Computed values

Fe3 Mg1 Sn2 in P6/mmm by r²SCAN (remark: doubtful) => formation energy from the elements 0.14 eV atom⁻¹
Nb2TiSnS8 in P-1 by rVV10 (remark: without LO-TO splitting) => maximum zone-center phonon frequency (no LO-TO splitting) 323 cm-1
Ni1 Se1 Te1 in P3m1, on the lattice of PdTeSe by PBEsol => density of states N(E) averaged over approximately EF ± 0.2 eV 0.493 states/eV per atom, mean carrier speed at the Fermi energy 4.948 10⁵ m/s, Drude plasma energy ħω_p averaged over directions 4.418 eV, unscreened plasma energy in the basal plane 4.609 eV, unscreened plasma frequency along c 4.007 eV, ⟨ρλ⟩ (orientational average) 15.32 10⁻¹⁶ Ω m²
4H-Ag in P63/mmc, +2.4% uniaxial strain along [11-20] by LDA (remark: without LO-TO splitting) => maximum zone-center phonon frequency (no LO-TO splitting) 214 cm-1
Al1 Au1 In2 O6 in P-1 by r²SCAN => formation energy from the elements -1.71 eV atom⁻¹
Cl6 Cs1 Li1 Te1 in P312 by PBEsol => bulk modulus K 13 GPa
Al2 Hf1 in P6/mmm by PET-OMat-S (machine-learned potential) => formation energy from the elements -0.34 eV atom⁻¹
Cs1 I3 K2 in P-3m1 by r²SCAN => lowest zone-center optical phonon frequency (negative if imaginary) 38.38 cm-1
Mo1 O2 Y2 in I4/mmm by HSE06 (remark: not the ground state) => elastic stiffness c33 102.0 GPa, elastic stiffness c44 30.97 GPa, maximum spin magnetic moment on a single atom 3.564 μB, polycrystalline Poisson's ratio ν (Hill average) 0.279, polycrystalline longitudinal sound velocity 5.026 km/s, vt (polycrystal) 2.782 km/s
Hf2 Se8 Sn1 V1 in P3m1 by rVV10 => density of states N(E) averaged over approximately EF ± 0.4 eV 0.335 states/eV per atom, spin polarization P close to the Fermi level 60.87 %, maximum spin magnetic moment on a single atom 1.416 μB
C1 Ge1 Si2 in Pmn21, -1.2% uniaxial strain along [010] by PET-OMat-S (machine-learned potential) => atomic volume 15.1 Å³/atom
Ag1 Cu3 Rh2 in P4/mmm by HSE06 (remark: doubtful) => bulk modulus K 143 GPa